{"formula": "orthorhombic Y₂ScAu", "sg": "Imm2", "case": "(010)-oriented surface, 5.1 Å thick", "xc": "DFT (PBEsol)", "DOS within ~0.2 eV of EF [states/eV per atom]": 1.984}
{"formula": "TaPt2S2Se4", "sg": "Cm", "case": "neutral Pt vacancy (next to 1 S and 5 Se), 27-atom cell, from the pure elements", "xc": "HSE06+D3(BJ)", "remark": "doubtful: it includes the strain energy of another functional's geometry", "E_f [eV]": 1.98}
{"formula": "Sb2Te5", "sg": "C2/m", "xc": "r2SCAN+D3(BJ)", "G_Hill [GPa]": 7.40, "Hill-averaged Young's modulus [GPa]": 18.00, "VRH Poisson's ratio": 0.216}
{"formula": "triclinic MnWO₄ (manganese tungstate)", "sg": "P1̄", "case": "neutral antisite manganese on the tungsten sublattice (Mn_W), simulation box of 36 atoms", "xc": "HISS", "net magnetic moment of the simulation cell (spin only) [μ_B]": 3, "highest spin magnetic moment among all atomic sites [μ_B]": 4.472}
{"formula": "FeNi2", "case": "(001) film, about 9 Å thick, with Mn for the outermost Fe", "xc": "hybrid DFT (HSE06)", "DOS within ~0.2 eV of EF [states/eV per atom]": 0.211, "spin polarization P close to the Fermi level [%]": -4.62, "highest spin magnetic moment among all atomic sites [μ_B]": 4.203}
{"formula": "HfPd14Al", "sg": "P4/mmm", "case": "neutral C interstitial, 32-atom cell", "xc": "HSE12s", "DOS within ~0.4 eV of EF [states/eV per atom]": 0.502}
{"formula": "monoclinic Ba₂In₂Bi₂P", "sg": "C2/m", "xc": "DFT (r2SCAN)", "closest atom–atom distance [Å]": 2.606}
{"formula": "Be₂Re", "case": "(101̄0) thin film, ~11 Å thick, outermost Be replaced by Hf", "xc": "DFT (r2SCAN)", "DOS within ~0.2 eV of EF [states/eV per atom]": 0.466}
{"formula": "monoclinic Mn₂Fe₅Ni₃", "sg": "P2/m", "case": "neutral antisite nickel on the manganese sublattice (Ni_Mn), relative to the pure elements, supercell of 40 atoms", "xc": "r2SCAN+rVV10", "remark": "doubtful: it includes the strain energy of another functional's geometry", "E_f [eV]": -0.55}
{"formula": "rhombohedral In₄Al₃P₇", "sg": "R3m", "case": "neutral aluminum self-interstitial (Alᵢ), relative to the pure elements, supercell of 42 atoms", "xc": "r2SCAN+D3(BJ)-ATM", "E_f [eV]": 3.55}
{"formula": "trigonal Rh₂Al₃", "sg": "P3̄m1", "case": "neutral rhodium self-interstitial (Rhᵢ), simulation box of 30 atoms", "xc": "HSE12", "DOS within ~0.4 eV of EF [states/eV per atom]": 0.281}
{"formula": "orthorhombic CoCuInBi", "sg": "Pmc2₁", "case": "(010)-oriented surface, 11.0 Å thick", "xc": "PET-OMat-S (machine-learned potential)", "specific surface energy [J/m²]": 0.45}
{"formula": "monoclinic Sc₄InBiO", "sg": "P2₁/m", "xc": "DFT (PBEsol)", "remark": "doubtful: it relaxed to a cell whose proportions differ from the given one's by over 8%", "DOS within ~0.4 eV of EF [states/eV per atom]": 0.788}
{"formula": "monoclinic MnAg₈Cu₂", "sg": "C2/m", "xc": "DFT (PBEsol)", "DOS within ~0.4 eV of EF [states/eV per atom]": 0.322, "spin polarization P close to the Fermi level [%]": -14.36, "highest spin magnetic moment among all atomic sites [μ_B]": 4.058}
{"formula": "trigonal PdNiAuIn₂", "sg": "P3m1", "case": "(112̄0)-oriented surface, 6.6 Å thick", "xc": "DFT (PBEsol)", "work function [eV]": 4.55}
{"formula": "monoclinic FeNi₅B₄", "sg": "C2/m", "xc": "DFT (PBEsol)", "V/N [A^3/atom]": 8.4}
{"formula": "V2Al3", "sg": "Cmcm", "xc": "DFT (PBEsol)", "ΔHf [eV/atom]": -0.10}
{"formula": "Sc2HfNiCu2Al3", "sg": "Amm2", "case": "(010) surface, 6.0 Å film", "xc": "DFT (r2SCAN)", "calculated electronic band gap [eV]": 0.00}
{"formula": "trigonal Ba₃Hf₂ZrO₉", "sg": "P3̄m1", "case": "nitrogen-for-oxygen substitution (N_O) (next to 1 Hf and 1 Zr), site fraction 1/18", "xc": "DFT (PBEsol)", "net magnetic moment of the simulation cell (spin only) [μ_B]": 1, "highest spin magnetic moment among all atomic sites [μ_B]": 0.637}
{"formula": "tetragonal ZrGaAl₂", "sg": "P4/mmm", "case": "neutral zirconium self-interstitial (Zrᵢ), simulation box of 32 atoms", "xc": "DFT (r2SCAN)", "displacement d_max of the most displaced host atom [Å]": 2.806}
{"formula": "trigonal InGaAl₄As₆", "sg": "P3m1", "xc": "r2SCAN0", "calculated widest gap in the density of states around EF [eV]": 2.276, "calculated energy gap between occupied and unoccupied states [eV]": 2.276}
{"formula": "cubic ScRuNiZn", "sg": "F4̄3m", "xc": "SevenNet-0 (machine-learned potential)", "V/N [A^3/atom]": 14.4}
{"formula": "La4Y2O9", "sg": "P1", "case": "S substituting for O (site 8 of 9), 1 in 18", "xc": "HISS", "calculated widest gap in the density of states around EF [eV]": 5.628, "calculated energy gap between occupied and unoccupied states [eV]": 5.628}
{"formula": "rhombohedral RbGdO₂", "sg": "R3̄m", "case": "(112̄0)-oriented surface, 7.0 Å thick", "xc": "DFT-LDA", "net spin moment [μB per atom]": 1.75}